{"compound": "(001) orthorhombic Bi3InBa2 surface", "space_group": "Pnma, no. 62", "method": "r²SCAN", "work function [eV]": 3.09}
{"compound": "Pd20Te7", "space_group": "R-3", "system": "(11-20) surface", "method": "r²SCAN", "work function [eV]": 4.63}
{"compound": "Ti7Ta8RuC16", "space_group": "P-1", "system": "(013) surface", "method": "r²SCAN", "work function [eV]": 3.75}
{"compound": "(110) orthorhombic Pd5LaP2 surface", "space_group": "Immm, no. 71", "method": "r²SCAN", "work function [eV]": 3.53}